## MnCo6As4 [P-6m2, hexagonal]
r2SCAN + SOC results
MAE per unit volume: 0.016 MJ/m³
magnetocrystalline energy: 0.0020 meV per magnetic atom

## V2RhAu [P4/mmm, tetragonal]
r2SCAN + SOC results
MAE per unit volume: -1.35 MJ/m³
magnetocrystalline energy: -0.24 meV per magnetic atom

## Np2MnIr3 [R-3m]
r2SCAN meta-GGA results
modulus of the iridium nuclear quadrupole coupling e²Qq/h: 455 MHz
max. NQR freq. (Ir): 236 MHz

## CrVO3 [R-3]
r2SCAN + SOC results
MAE per unit volume: -0.58 MJ/m³
magnetocrystalline energy: -0.089 meV per magnetic atom

## Pt(SO4)2 [C2/m, monoclinic], absolute temperature 600 K
r2SCAN+rVV10 results
median vg (heat carriers, highest-κ direction): 2.7 km/s
median τ of heat-carrying phonons along the κ_max direction: 2.6 ps

## Ba3SiO5 [I4/mcm], As on Si's site, in the growth that favours it most
r2SCAN with HSE06 band edges results
remark: further charges may be stable
E_form (EF at midgap): 0.39 eV

## lead sulfide (111) grown on Cu3AsS4(010)
r2SCAN+rVV10 with HSE06 band edges results
remark: this method missed its lab check
conduction band discontinuity ΔEc (positive if higher in PbS): 0.25 eV

## LaAu2Ge [P63/mmc, hexagonal]
r2SCAN meta-GGA results
modulus of the gold nuclear quadrupole coupling e²Qq/h: 40.4 MHz
max. NQR freq. (Au): 20.2 MHz